DFT results

formula, case, method, remark, result
a free-standing (111) film of 8 cation layers cut from polar orthorhombic (Pca21) HfO2, "polar axis c, with 4 H2O taken up on each face per 45 Å² cell", one-shot HSE06 on r2SCAN+rVV10 orbitals and geometries, this method missed its lab check; some molecules are loosely bound and turn easily; sensitive to the arrangement of H; the k-mesh can miss a band edge, ionization energy from the bulk VBM at the positive polar surface 5.03 eV; bulk-referenced ionization potential of the negatively polarized surface 8.22 eV
a free-standing (001) film of 4 cation layers cut from monoclinic (P21/c) ZrO2, bare, r2SCAN+rVV10, the same calculation in HSE06 missed its lab check; the k-mesh can miss a band edge, "IP (bulk VBM, average of both sides) 7.64 eV"
"slab model of the tetragonal Hf0.5Zr0.5O2 (110) surface (P42/nmc, free-standing, 12 cation layers)", "indexed on a 3.6 × 3.6 × 5.2 Å cell, Hf and Zr in alternate planes, bare", one-shot HSE06 on r2SCAN+rVV10 orbitals and geometries, this method missed its lab check; it may have no barrier to the lower form; only metastable; the k-mesh can miss a band edge, "IP (bulk VBM, higher-vacuum-level side) 8.87 eV; ionisation potential from the bulk valence band maximum at the lower-vacuum-level face 8.67 eV"